PBEsol on HSE06 geometries gives a sulfur–platinum defect pair (SSi–PtSi) in silicon (charge +1, spin 1/2, about C1 symmetry, nucleus: Pt with 3 Si at 2.33 to 2.35 Å and 1 S at 2.45 Å, part of the defect and with the most spin) (remark: transition-metal guests' couplings missed their lab check; the orbital term is left out, and may be large) an axial ¹⁹⁵Pt hyperfine coupling b (A∥ = a + 2b) of 181 MHz.